Computed values

r2SCAN+rVV10 gives amorphous Si72N28 (ρ = 2.377 g/cm³) (remark: a learned potential made the glass) a pressure P of -3.1 GPa.
r2SCAN+rVV10 predicts that amorphous Si58N42 (ρ = 2.717 g/cm³) (remark: a learned potential made the glass) has a pressure P of -2.4 GPa.
r2SCAN+rVV10 predicts that amorphous C70H30 at 2.425 g/cm³ (remark: a learned potential made the glass; the glass is under strong stress) has a pressure P of 14.3 GPa.
r2SCAN+rVV10 predicts that amorphous Si22B42N36 (ρ = 2.821 g/cm³) (remark: a learned potential made the glass) has a pressure P of 5.4 GPa.
r2SCAN+rVV10 gives amorphous Si65H35 (ρ = 1.953 g/cm³) (remark: a learned potential made the glass; the alloy has partly unmixed) a pressure P of 2.2 GPa.
r2SCAN+rVV10 gives amorphous Si55H45 at 1.650 g/cm³ (remark: a learned potential made the glass) a pressure P of 0.6 GPa.
r2SCAN+rVV10 gives amorphous Si35C65 (ρ = 2.462 g/cm³) (remark: a learned potential made the glass) a pressure P of -3.9 GPa.
r2SCAN+rVV10 predicts that amorphous Si17C23N18H42 (ρ = 2.080 g/cm³) (remark: a learned potential made the glass) has a pressure P of 1.3 GPa.
r2SCAN+rVV10 gives amorphous Si74C26 (ρ = 2.414 g/cm³) (remark: a learned potential made the glass) a pressure P of -5.6 GPa.
r2SCAN+rVV10 predicts that amorphous Si11C89 (ρ = 3.146 g/cm³) (remark: a learned potential made the glass) has a pressure P of 5.3 GPa.
r2SCAN+rVV10 predicts that amorphous Si31C35H34 (ρ = 2.326 g/cm³) (remark: a learned potential made the glass) has a pressure P of 0.7 GPa.
r2SCAN+rVV10 predicts that amorphous Si64N36 (ρ = 2.550 g/cm³) (remark: a learned potential made the glass) has a pressure P of -2.6 GPa.
r2SCAN+rVV10 predicts that amorphous Si8B23C43H26 (ρ = 2.093 g/cm³) (remark: a learned potential made the glass) has a pressure P of 2.8 GPa.
r2SCAN+rVV10 predicts that amorphous C90Si10 at 3.235 g/cm³ (remark: a learned potential made the glass) has a pressure P of 9.8 GPa.
r2SCAN+rVV10 predicts that amorphous Si84N8H8 (ρ = 2.337 g/cm³) (remark: a learned potential made the glass) has a pressure P of 0.5 GPa.
r2SCAN+rVV10 gives amorphous Si5C95 (ρ = 2.289 g/cm³) (remark: a learned potential made the glass) a pressure P of 2.8 GPa.